First-principles data

With r2SCAN on r2SCAN+rVV10 geometries, we obtain for a surface Ti atom (bonded to 5 O, and to N of the adsorbate; 0.9 Å below the adsorbate-free surface's top heavy atom) beside reacted Hf(NMe2)4 (split into C6H18HfN3 (on O and Ti) and C2H6N (on Ti)) on bare rutile TiO2(110) (coverage 0.87 per nm²) (remark: other products may be lower) a ground-state partial charge on Ti from Bader analysis of 2.24 e. Calculations on Mn_6 cluster on the clean NiAl(110) surface (lowest-energy flat-lying configuration) with r2SCAN+rVV10 yield a minimum Mn-Mn interatomic distance in the cluster of 2.59 Å, a shortest distance to a surface Ni atom of 2.35 Å, a Bader net charge on the supported cluster (positive = electron-deficient) of 1.37 e, a Σm_Hirshfeld over the cluster atoms (spin only) of 8.8 μB and an E_adh (vs. isolated cluster at its as-adsorbed geometry, positive if bound) of 12.80 eV. With harmonic transition-state theory on r2SCAN+rVV10//rev-vdW-DF2, we obtain for the reaction RuCl2(CO)3* → RuCl2(CO)2* + CO* on Ru/Si-terminated CsCl-type RuSi(110) precovered with 3.1 N(CH3)2 per nm² (supercell area of 0.97 nm²) (remark: the same calculation in rev-vdW-DF2 missed its lab check on clean surfaces' barriers; the surface itself rearranges; the layer rearranges into a higher form than its reference, and a lower one may exist; may be too fast, as any rise to the separated fragments isn't counted; further bonds break past the saddle) a log10 of the forward rate constant in s⁻¹ at 200 °C of 4.7, a log10 of the forward rate constant in s⁻¹ at 300 °C of 6.1, a log10 of the forward rate constant in s⁻¹ at 400 °C of 7.0 and a log10(sr) at 300 °C, with sr the reactive sticking coefficient without blocking by the layer of 0.0. With HSE, we obtain for a Pt atom occupying a Ga lattice site (Pt_Ga) in gallium nitride (charge +1, spin 1, about Cs symmetry, nucleus: Pt with 4 N at 1.99 to 2.11 Å, part of the defect and with the most spin) (remark: transition-metal guests' couplings missed their lab check; the ground state is unsure; much of the isotropic part may be the PAW potential's error; the orbital term is left out, and may be large) a smallest-magnitude principal value of the ¹⁹⁵Pt hyperfine tensor of -797 MHz, a ¹⁹⁵Pt principal hyperfine coupling constant (second largest in magnitude) of -843 MHz, a largest-magnitude principal value of the ¹⁹⁵Pt hyperfine tensor of -1341 MHz and a core-polarisation contribution to the ¹⁹⁵Pt Fermi-contact hyperfine constant of -771 MHz. With HSE, we obtain for the (V_O + N) complex near the interface of an amorphous Al₂O₃ layer on ZnO(112̄0) (0.5 Å from interface 1 on the amorphous Al₂O₃ side) (remark: one site in one model; a metastable level; the defect moves or rebonds away from this site; includes a wider rearrangement of the stack; this method missed its lab check) an ε(+5/+4) − E_VBM, ZnO of 1.01 eV. With r2SCAN+rVV10, we obtain for the band of the symmetric N-C stretch of CH3 bonded to N (mixed with the rock of CH3 bonded to N; 3 modes per cell) at the reacting site after the step B-O-H* + Hf(NMe2)4 → B-O-Hf(NMe2)3* + HNMe2 (earlier: BCl3 binds at O-H and loses Cl as HCl, then H2O replaces the grafted group's Cl with OH, releasing HCl (twice)) on SiO₂(101) (α-cristobalite, 4.9 single silanols/nm²) (1.6 nm² surface cell) (remark: such values missed their lab check in r2SCAN+rVV10; the product may have lower forms) a harmonic vibrational frequency (intensity-weighted average) of 968 cm⁻¹ and a ν̃_harm with H replaced by ²H of 833 cm⁻¹. With ωB97M-V/SMD//B3LYP-D4, we obtain for hydrolysis of the Si–O bond in the SiO₂ cluster model Si(OH)F₂-OSiH₃ by H2O in aqueous solution (microsolvated by 2 additional waters, in pure water, associative channel) (remark: this method missed its lab check) a Gibbs energy change ΔG for forming the prereaction complex from the separated reactants at 25 °C of 13.0 kJ mol⁻¹, a Gibbs free energy difference ΔG at 25 °C of transition state 1 (Si-O formation accompanied by H transfer) with respect to the sum of the isolated reactants of 52.7 kJ mol⁻¹, a Gibbs energy change from the separated reactants to the first intermediate (adduct) at 25 °C of 36.7 kJ mol⁻¹, a Gibbs free energy change from the isolated reactants to the second transition state (hydrogen transfer) at 25 °C of 42.1 kJ mol⁻¹, a G_rel of intermediate 2 (adduct, 25 °C, reference: reactants at infinite separation) of 38.5 kJ mol⁻¹ and a relative Gibbs energy of TS3 (Si-O scission, 25 °C, separated reactants = 0) of 40.9 kJ mol⁻¹. With HSE, we obtain for Fe on Ga's site next to Si on Ga's site in beta-Ga2O3 (space group C2/m) (charge +1, spin 5/2, on the Ga site with 4 O at a mean 1.84 Å and the Ga site with 6 O at a mean 2.00 Å, about Cs symmetry, nucleus: Ga with 4 O at 1.83 to 1.87 Å, 3.34 Å from the atom with the most spin, mean of 2 alike) (remark: the isotropic part lacks core polarization) an isotropic hyperfine parameter a(⁶⁹Ga) of 3.89 MHz and a ⁶⁹Ga anisotropic hyperfine parameter b (A∥ = a + 2b) of 0.74 MHz. With r2SCAN molecular dynamics, we obtain for the recoil ejection of HfBr from the surface of rearranged form of bare monoclinic HfO2(001), then modified (O replaced by 2 Br: 2.8 per nm²) (kick along the outward normal to the group HfBr as a whole, which has 3 Hf-O and 1 Hf-Br bonds to the surface and whose Hf lies 2.47 Å below the highest atom, 1.06 nm² cell at 0 K, one trajectory after a recoil of 15.04 eV) (remark: may be off, as the trajectory didn't conserve energy well) a potential energy change ΔV at 16.01 fs along the trajectory of 1.44 eV, a potential energy change ΔV at 32.74 fs along the trajectory of 3.97 eV, a potential energy change ΔV at 53.48 fs along the trajectory of 6.02 eV, a potential energy change ΔV at 76.13 fs along the trajectory of 7.67 eV, a potential energy change ΔV at 106.55 fs along the trajectory of 9.32 eV and a potential energy change ΔV at 145.48 fs along the trajectory of 10.59 eV. With r²SCAN, we obtain for S migration by the interstitial mechanism in ZrSi2 (space group Cmcm) (at rest S takes a site of Si and pushes that atom out, at the highest saddle for diffusion along [100], S next to 4 Si and 3 Zr, host Si displaced off the lattice sites) a nearest S–Si separation of 2.32 Å, a nearest S–Zr separation of 2.70 Å and a d(S–V_Si) with the vacancy at the nearest ideal Si site of 0.35 Å. Calculations on the complex formed by an Y atom occupying an Al lattice site and a C atom occupying an O lattice site (Y_Al–C_O) in alpha-alumina (space group R3̄c) (ground-state configuration in each charge state) with HSE (remark: the supercell may bias an open shell's anisotropy; not checked against measurements) yield a CTL (0/-1) referenced to the valence band edge, cell volume changed hydrostatically by -1.5% of 3.983 eV, a CTL (0/-1) referenced to the valence band edge, cell volume changed hydrostatically by +1.5% of 3.886 eV, a Fermi level above EV at which the stable charge state changes between 0 and -1, with -2% biaxial strain in the (001) plane of 4.017 eV, a Fermi level above EV at which the stable charge state changes between 0 and -1, with +2% biaxial strain in the (001) plane of 3.647 eV, an ε(0/-1) − E_VBM for the lowest-energy orientation under [100] uniaxial stress at -1% strain of 3.966 eV and an ε(0/-1) − E_VBM for the lowest-energy orientation under [100] uniaxial stress at +1% strain of 3.904 eV. Calculations on aqueous Si-Si bond oxidation by H₂O₂ with added HF in the SiH(OH)₂-SiH₃ cluster used to model silicon (stepwise oxidation mechanism, with 3 additional explicit waters, etchant as a preformed complex at 1 M) with ωB97M-V/C-PCM//B3LYP-D4 (remark: this method missed its lab check; in ωB97M-V/SMD it lies below a neighboring minimum, so is no barrier from that side) yield a Gibbs free energy difference ΔG at 25 °C of transition state 1 (Si-O formation accompanied by H transfer) with respect to the sum of the isolated reactants of 51.6 kJ mol⁻¹. Calculations on an N atom (bonded to 3 Si, and to Zn of the surface) of intact adsorbed trisilylamine on hydroxylated wurtzite ZnO(0001) surface with 5.6 OH per nm² in bridge sites (adsorbed at an areal density of 0.92/nm²) with PBEsol ΔSCF on r2SCAN+rVV10 geometries (remark: not checked against measurements; the slab has an unscreened polarization field; at best metastable, as a reacted form is lower; a bond of the surface opens) yield a nitrogen 1s core-electron binding energy shift (ΔCEBE) from N bonded to 3 Si in gaseous SiH₃(NSi₂H₆) of -2.75 eV. Calculations on N on O's site next to Zn on Sn's site in rutile SnO2 (space group P42/mnm) (charge -2, spin 1/2, about C2v symmetry, nucleus: Sn with 5 O at 2.07 to 2.10 Å and 1 N at 2.08 Å, 2.08 Å from the atom with the most spin, mean of 2 alike) with PBEsol on HSE06 geometries yield a net unpaired spin inside the atomic Voronoi polyhedron of -0.004 electrons. With PBEsol ΔSCF on r2SCAN+rVV10 geometries, we obtain for a surface Ru atom (bonded to 9 Ru, and to O and Ru of the adsorbate; level with the adsorbate-free surface's top heavy atom) beside intact adsorbed Ru(acac)3 on uncovered (0001) face of ruthenium (adsorbed at an areal density of 0.63/nm²) (remark: its lab check passed, but had no case like this; partly dissociated, with a bond stretched by over 18%) a Ru 3d5/2 core-level binding energy (CLBE, Fermi-level reference, aligned to one measured peak) of 279.94 eV and a Ru 3d5/2 CLS relative to the substrate component of -0.05 eV. With r²SCAN, we obtain for the complex formed by a Ti atom occupying a Si lattice site and a Mg atom occupying a Si lattice site (Ti_Si–Mg_Si) in 4H-silicon carbide (on a hexagonal Si lattice site and a quasi-cubic Si lattice site, respectively, total spin moment 3 μB in the +1 charge state and 2 μB in the 0 charge state) (remark: the spin is unsure; the pair isn't bound at some charges; one charge would lose its carrier to a band; this method missed its lab check) a (0/+1) level relative to the valence band maximum of -0.10 eV and a (0/+1) level's depth below the conduction band minimum of 2.71 eV. Calculations on a K atom occupying a Ni lattice site (K_Ni) in nickel monosilicide (space group Pnma) with r²SCAN yield a Bader charge on K of 0.55 e, a magnetic moment on the K atom of 0 μB, a defect relaxation volume of 22.4 Å3, a nearest K–Ni separation of 2.57 Å and a nearest K–Si separation of 2.63 Å. Calculations on SiH₂I₂* dissociation to SiH₂I* + I* over I-precovered (5.6 nm⁻²), Si-terminated tetragonal MoSi₂(112) (supercell area of 1.24 nm²) with optB88-vdW//rev-vdW-DF2 (remark: the same calculation in rev-vdW-DF2 missed its lab check on clean surfaces' barriers; the surface itself rearranges; the barrier may be far too high, as the path may not begin at the reactant's lowest pose; the layer rearranges into a higher form than its reference, and a lower one may exist; the search may have missed a lower arrangement of the layer) yield an intrinsic activation energy of the surface step, from the adsorbed reactant of 1.38 eV. With ωB97X-D3(BJ), we obtain for gaseous Ti(NHtBu)(OMe)3⁻ (doublet, anion of: (tert-butylamido)trimethoxotitanium) a largest ∠O–Ti–O of 117 °. Calculations on the reaction NiCl* → Ni* + Cl* on Ni-terminated δ-Ni2Si(100) (axes b < a < c) precovered with 15.3 Si per nm² (supercell area of 1.05 nm²) with rev-vdW-DF2 (remark: this method missed its lab check on clean surfaces' barriers; the barrier may be far too high, as the path may not begin at the reactant's lowest pose) yield a reverse barrier referenced to the products adsorbed separately of 0.86 eV and an ETS(covered) − ETS(clean), both relative to the gas phase of 0.20 eV. Calculations on the complex formed by a vacancy on the N sublattice and a C atom occupying a B lattice site (V_N–C_B) in h-boron nitride (at the measured lattice, charge -1, spin 1/2, about C1 symmetry, nucleus: B with 3 N at 1.46 to 1.56 Å, 3.03 Å from the atom with the most spin) with HSE (remark: this charge is never the stable one; in a test radical the isotropic part was over 25% off the all-electron value) yield an A(¹¹B) principal value (smallest in magnitude) of 0.59 MHz, a middle ¹¹B hyperfine tensor eigenvalue (ordered by magnitude) of -1.33 MHz, a boron-11 HFC principal value (largest in magnitude) of -3.11 MHz and a core-polarization correction to the ¹¹B Fermi-contact hyperfine coupling of -1.53 MHz. With GGA-PBEsol, we obtain for Nb_5/O-TiN(111) (full O layer on the next N sites) (most favorable adsorption geometry found, cluster unreacted with the surface) (remark: the same calculation in r2SCAN+rVV10 missed its lab check; a larger cell may hold a lower, longer shape; the program warned about an electronic state; an idealized termination) a mean adsorption energy per atom relative to free atoms (positive = exothermic) of 5.83 eV. Calculations on a single O vacancy near where noncrystalline Al₂O₃ meets the (001) face of SnO (3.8 Å from interface 2 in a-Al₂O₃, coordinated by 3 Al) with HSE06+D3(BJ) (remark: one site in one model; a nearby site is lower; a lower state of another sort isn't counted; not converged with the cell's size; a lower structure may be missing; this method missed its lab check) yield a U_eff (q = +1) of 0.71 eV. Calculations on a Ga vacancy near the interface of HfO2 on GaAs(110) (3.3 Å into the GaAs from interface 2, the lower (110) face of GaAs against HfO2, at a site bonded to 4 As, Fermi level at the VBM of GaAs, against α-Ga) with r²SCAN (remark: one site in one model; the defect moves or rebonds away from this site; not checked against measurements) yield an E_form(q = +1) of 3.09 eV.